r²SCAN with HSE06 band edges gives oxygen-site nitrogen (N_O) in Ba2SrSeO6 in Fm-3m, cubic (remark: further charges may be stable) a (0/+2) defect level above the top of the valence band of 1.41 eV, a (0/+2) defect level below the bottom of the conduction band of 3.15 eV, a (-1/0) defect level above the top of the valence band of 2.29 eV and a (-1/0) defect level below the bottom of the conduction band of 2.27 eV. r²SCAN with HSE06 band edges gives a missing oxygen atom (v_O) in MgZn7O8 in P3m1, trigonal (Wyck. 1b, frac. coords. 1/3 2/3 0.88) (remark: further charges may be stable) a (0/+2) defect level above the top of the valence band of 1.61 eV and a (0/+2) defect level below the bottom of the conduction band of 1.21 eV. DD-RSH-CAM predicts that Pb on Bi's site in Bi2Se2S in Pnma (site 4c at 0.01 0.25 0.17) has a (-1/+1) defect level above the top of the valence band of 0.42 eV and a (-1/+1) defect level below the bottom of the conduction band of 1.05 eV. r²SCAN+rVV10 with HSE06 band edges gives a missing magnesium atom (v_Mg) in Mg3TeSe2 in Cc, monoclinic (Wyckoff site 4a, x = 0.03, y = 0.41, z = 0.02) a (0/+2) defect level above the top of the valence band of 0.69 eV, a (0/+2) defect level below the bottom of the conduction band of 2.56 eV, a (-1/0) defect level above the top of the valence band of 1.09 eV, a (-1/0) defect level below the bottom of the conduction band of 2.16 eV, a (-2/-1) defect level above the top of the valence band of 1.79 eV and a (-2/-1) defect level below the bottom of the conduction band of 1.45 eV. HSE06 predicts that lutetium-site zirconium (Zr_Lu) in Lu2WO6 in P2/c, monoclinic (4g (0.3, 0.32, 0.92)) (remark: further charges may be stable) has a (0/+1) defect level above the top of the valence band of 3.91 eV and a (0/+1) defect level below the bottom of the conduction band of 0.80 eV. HSE06 gives the arsenic self-interstitial (As_i) in rooseveltite (BiAsO4) a (+3/+5) defect level above the top of the valence band of 1.68 eV, a (+3/+5) defect level below the bottom of the conduction band of 3.14 eV, a (+1/+3) defect level above the top of the valence band of 3.04 eV, a (+1/+3) defect level below the bottom of the conduction band of 1.78 eV, a (0/+1) defect level above the top of the valence band of 3.12 eV and a (0/+1) defect level below the bottom of the conduction band of 1.70 eV. r²SCAN predicts that the complex formed by substitutional antimony and an interstitial hydrogen atom (Sb_Si–H_i) in diamond cubic Si in Fd-3m, cubic has a (0/+2) defect level above the top of the valence band of -0.15 eV. PBE0 predicts that F on O's site next to N on O's site in rutile SnO2 in P42/mnm (remark: F_O–N_O(+5) may not be converged; the host may rearrange around F_O–N_O(+5)) has a (+1/+5) defect level above the top of the valence band of 0.88 eV.